Relaxed structures from a DFT study of C on N's site next to C on N's site in Si2N2O (Cmc21)

They can include metastable forms, forms that only their symmetry keeps from distorting, and reference structures, such as a clean host or a free molecule. Many lattices were held, and may come from another functional. Learned potentials proposed many of the starting structures, and made any amorphous part.

A supercell with the defect (2 C, 62 N, 32 O and 64 Si atoms, charge -1, net moment 1 μB), relaxed in HSE06:
160
Lattice="4.4423 8.2515 -9.7118 -4.4423 -8.2515 -9.7118 -13.327 -2.7505 0" pbc="T T T"
N -1.956 -0.674 -18.66
Si -10.45 -0.85 -16.98
Si -7.334 -0.83 -16.976
Si -1.58 -0.819 -16.985
Si -11.775 -3.569 -16.943
O -13.355 -3.906 -16.67
O -8.87 -1.15 -16.605
N -11.366 -2.084 -16.169
N -6.369 -2.065 -16.244
N -2.527 -2.055 -16.246
N -6.938 0.684 -16.24
N -1.943 0.695 -16.237
Si -10.463 -4.679 -14.55
Si -7.315 -4.674 -14.568
Si -6.016 -1.925 -14.569
Si -2.878 -1.912 -14.57
Si -10.458 0.825 -14.55
Si -7.319 0.821 -14.57
Si -1.566 0.835 -14.564
Si -11.748 -1.925 -14.527
O -8.886 -4.36 -14.316
O -4.448 -1.594 -14.311
O -8.883 1.149 -14.296
O 0 1.146 -14.285
N -10.835 -6.189 -13.799
N -11.375 -3.439 -13.777
N -6.389 -3.434 -13.814
N -2.496 -3.417 -13.829
N -10.837 -0.674 -13.776
N -6.943 -0.688 -13.813
N -1.954 -0.671 -13.813
N -6.379 2.057 -13.831
N -2.493 2.078 -13.813
Si -2.856 -3.565 -12.151
Si -6.012 1.915 -12.16
Si -10.467 -6.336 -12.131
Si -7.318 -6.33 -12.147
Si -11.758 -3.584 -12.117
Si -6.005 -3.585 -12.143
Si -10.456 -0.827 -12.117
Si -7.31 -0.835 -12.141
Si -1.579 -0.819 -12.14
Si -2.867 1.926 -12.142
Si -1.576 4.676 -12.137
Si 1.571 4.673 -12.129
O -8.891 -6.628 -11.899
O -13.335 -3.889 -11.887
O -4.432 -3.896 -11.914
O -8.882 -1.149 -11.879
O -4.438 1.591 -11.911
O -0.004 4.352 -11.895
N -11.362 -7.591 -11.379
N -15.224 -7.524 -11.431
N -10.849 -4.834 -11.365
N -6.927 -4.828 -11.385
N -11.372 -2.076 -11.365
N -6.388 -2.079 -11.387
N -2.51 -2.05 -11.392
N -10.836 0.682 -11.367
N -6.931 0.672 -11.391
N -1.941 0.691 -11.383
N -6.379 3.423 -11.426
N -2.489 3.429 -11.385
N 1.935 6.18 -11.374
Si -16.262 -10.108 -9.765
Si -14.839 -7.409 -9.733
Si -11.747 -7.403 -9.71
Si -6.062 -7.414 -9.723
Si -10.451 -4.673 -9.702
Si -7.318 -4.67 -9.716
Si -11.749 -1.923 -9.698
Si -6.011 -1.932 -9.715
Si -2.865 -1.921 -9.712
Si -10.455 0.834 -9.701
Si -7.304 0.813 -9.716
Si -1.568 0.832 -9.71
Si -6.007 3.551 -9.746
Si -2.861 3.577 -9.713
Si -1.596 6.341 -9.704
Si 1.56 6.337 -9.704
O -4.523 -7.012 -9.55
O -13.278 -6.936 -9.531
O -8.884 -4.303 -9.493
O -4.443 -1.598 -9.473
O -8.878 1.145 -9.47
O 0.006 1.15 -9.465
O -4.433 3.867 -9.488
O -0.017 6.659 -9.465
C -15.195 -8.958 -8.985
N -10.774 -6.192 -8.953
N -7.003 -6.187 -8.958
N -6.379 -3.441 -8.96
N -2.465 -3.409 -8.964
N -6.949 -0.701 -8.962
N -1.951 -0.669 -8.956
N -6.36 2.032 -8.971
N -2.478 2.077 -8.951
C -7.01 4.812 -8.985
N -1.952 4.826 -8.954
N 1.945 4.828 -8.952
N -11.42 -8.927 -8.947
N -11.381 -3.434 -8.948
N -10.829 -0.677 -8.948
Si -10.449 -6.331 -7.274
Si -7.319 -6.322 -7.276
Si -11.757 -3.576 -7.278
Si -5.998 -3.582 -7.289
Si -2.842 -3.603 -7.298
Si -10.456 -0.822 -7.277
Si -7.309 -0.834 -7.286
Si -1.58 -0.833 -7.285
Si -6.018 1.929 -7.288
Si -2.868 1.925 -7.283
Si -1.573 4.676 -7.284
Si 1.567 4.68 -7.282
O -4.428 -3.897 -7.057
O -8.883 -6.646 -6.988
O -13.33 -3.892 -7.042
O -8.883 -1.146 -7.036
O -4.441 1.614 -7.042
O -0.002 4.337 -7.049
N -15.272 -7.574 -6.493
N -10.832 -4.819 -6.533
N -6.93 -4.815 -6.529
N -11.382 -2.065 -6.53
N -6.386 -2.076 -6.532
N -2.491 -2.08 -6.53
N -10.825 0.694 -6.536
N -6.928 0.672 -6.531
N -1.954 0.678 -6.528
N -6.41 3.411 -6.497
N -2.495 3.434 -6.527
Si -10.461 -4.676 -4.861
Si -7.312 -4.668 -4.858
Si -11.753 -1.919 -4.854
Si -6.015 -1.923 -4.858
Si -2.867 -1.932 -4.861
Si -10.455 0.838 -4.861
Si -7.308 0.827 -4.86
Si -1.575 0.823 -4.857
O -8.886 -4.351 -4.623
O -4.441 -1.609 -4.619
O -0.003 1.149 -4.624
O -8.88 1.158 -4.628
N -11.392 -3.441 -4.12
N -6.392 -3.428 -4.098
N -2.491 -3.427 -4.083
N -10.826 -0.67 -4.123
N -6.937 -0.682 -4.103
N -1.953 -0.684 -4.104
N -2.496 2.068 -4.105
Si -11.767 -3.57 -2.44
Si -10.473 -0.812 -2.435
Si -7.325 -0.834 -2.43
Si -1.582 -0.837 -2.43
O -13.34 -3.927 -2.201
O -8.895 -1.161 -2.216
N -11.465 -2.03 -1.761
N -6.4 -2.073 -1.667
N -1.995 0.659 -1.68
